Computed values

Calculations on W on Hf's site next to interstitial H in HfZrO4 [Pc] (an ordered alloy) with HSE06 (remark: some electrons of W_Hf–H_i(-5) may be the host's own; W_Hf–H_i(-5) may not be converged; the host may rearrange around W_Hf–H_i(-5); some electrons of W_Hf(-4) may be the host's own) yield a binding energy of the complex (W(Hf)′′′′ + Hᵢ′ -> (W(Hf)–Hᵢ)′′′′′, positive = bound) of 0.25 eV.
Calculations on a vanadium atom occupying a germanium lattice site in GeLaSe₄Tl [Pbca] with r²SCAN+rVV10 with HSE06 band edges yield an ε(+1/0) − Ev of 0.88 eV, an Ec − ε(+1/0) of 1.11 eV, an ε(0/−1) − Ev of 1.17 eV and an Ec − ε(0/−1) of 0.82 eV.